DFT results

With HSE, we obtain for rhombohedral In$_{2}$YAgI$_{6}$ in R3, rhombohedral (on the lattice of KYIn2I6) a computed bandgap of 3.18 eV. Calculations on CdPb3SSe3 in Amm2 (Amm2 order) with HSE yield a computed bandgap of 0.79 eV. Calculations on orthorhombic Al$_{4}$NiPtAgCo in Pmmm, orthorhombic with HSE (remark: doubtful: it relaxed to a cell whose proportions differ from the given one's by over 8%) yield a computed bandgap of 0.00 eV. Calculations on Ba4Bi2O in I4mm with LDA yield a computed bandgap of 0.51 eV.